reaction Mo((CH3)3CN)2(N(CH3)2)2* → Mo((CH3)3CN)2(N(CH3)2)* + N(CH3)2* on Mo(110) precovered with 3.4 C2H5 per nm², slab cell with a surface area of 1.75 nm²
functional: RPBE//rev-vdW-DF2
remark: the barrier may be too high, as the path starts above the reactants' lowest state; the top lies below the separated reactants or products
apparent activation barrier, referenced to the gas-phase reactant: 2.63 eV
ΔE$_{a}$,app (covered − clean), with gas-phase reference states: 2.42 eV